First-principles data

| crystal | case | method | remark | average interatomic distance in the bonds that stretch [Å] |
|---|---|---|---|---|
| SiO$_{2}$(101) (α-cristobalite, 4.9 single silanols/nm²) | band of the C-C stretch of CH3 bonded to C (the lower in wavenumber of 2 such; one mode per cell) at the reacting site after the step O-HfCl3* + iPrOH → O-HfCl2(OiPr)* + HCl (earlier: HfCl4 binds at O-H and loses Cl as HCl), 1.6 nm² per periodic cell | rev-vdW-DF2 | the product may have lower forms | 1.523 |